* gadolinium borate (space group #62): PBE theoretical density 6.31 g/cm³, energy relative to the most stable decomposition products 48 meV atom⁻¹, cohesive energy E_c 6.88 eV per atom